Q: What does r²SCAN on r²SCAN+rVV10 geometries give for 2H-WS₂ (space group P63/mmc) with Cl replacing 1% of the S atoms (3.7×10²⁰ cm⁻³) (bulk layered crystal, periodic array of neutral dopants, at the undoped r2SCAN+rVV10 lattice, no spin-orbit coupling) (remark: not checked against measurements; its carriers are neither clearly free nor bound)?
A: The energy of the conduction valley at 0.25 of the way from K to H relative to the band edge (undoped host) is 0.169 eV.

Task: estimate the LAK on r²SCAN+rVV10 geometries result for 2H-MoSe₂ (space group P63/mmc) with Ta replacing 4.17% of the Mo atoms (6.7×10²⁰ cm⁻³) (bulk layered crystal, periodic array of neutral dopants, at the undoped r2SCAN+rVV10 lattice, no spin-orbit coupling) (remark: not checked against measurements).
Answer: energy of the conduction valley at 0.25 of the way from K to H relative to the band edge (undoped host) 0.172 eV, change on doping in the energy of the conduction valley at 0.25 of the way from K to H relative to the band edge 0.012 eV, depth of the valence valley at K below the valence band edge (undoped host) 0.315 eV and change on doping in the depth of the valence valley at K below the valence band edge -0.066 eV

Q: What does r²SCAN on r²SCAN+rVV10 geometries give for Br-doped 2H-WS₂ (P63/mmc, 6.25% of S sites substituted, 2.3×10²¹ cm⁻³) (bulk layered crystal, periodic array of neutral dopants, at the undoped r2SCAN+rVV10 lattice, no spin-orbit coupling) (remark: not checked against measurements)?
A: The energy of the conduction valley at 0.25 of the way from K to H relative to the band edge (undoped host) is 0.168 eV and the change on doping in the energy of the conduction valley at 0.25 of the way from K to H relative to the band edge is 0.261 eV.

Task: estimate the r²SCAN on r²SCAN+rVV10 geometries result for Ta-doped 2H-WS₂ (P63/mmc, 12.5% of W sites substituted, 2.3×10²¹ cm⁻³) (bulk layered crystal, periodic array of neutral dopants, at the undoped r2SCAN+rVV10 lattice, no spin-orbit coupling) (remark: not checked against measurements).
Answer: energy of the conduction valley at 0.25 of the way from K to H relative to the band edge (undoped host) 0.168 eV